Within rev-vdW-DF2//r²SCAN+rVV10, tris(acetylacetonato)ruthenium adsorbed on amorphous HfO2 with 6.7 OH per nm² (2.39 nm² cell) (remark: not checked against measurements; one patch of a glass that a learned potential made) is found to have a molecular adsorption energy, E(surface + molecule) − E(surface) − E(molecule) of -1.19 eV.